DFT results

## GaNi₆Ti(001) (space group P4/mmm, no. 123)
r2SCAN results
surface energy σ: 2.23 J/m²

## Ga₂MgSe₂S₂ (space group R3̄m, no. 166)
HSE06+D3 results
heat of formation: -1.04 eV/atom

## MgAg5 (space group Cmmm)
r2SCAN results
cell volume per atom: 17.4 Å3/atom

## SnOHCl (space group P1̄, no. 2)
r²SCAN+rVV10 results
maximum zone-center phonon frequency without the nonanalytic correction: 3583 cm⁻¹
position of the strongest Raman peak between 120 and 400 cm⁻¹: 161 cm⁻¹
Raman scattering efficiency of the strongest peak in the 120–400 cm⁻¹ range: 993.7 10⁻⁹ per cm and steradian
integrated intensity of the strongest Raman peak between 120 and 400 cm⁻¹ relative to the whole spectrum: 45 %
Raman efficiency summed over all non-longitudinal modes between 120 and 400 cm⁻¹: 1303.5 10⁻⁹ per cm and steradian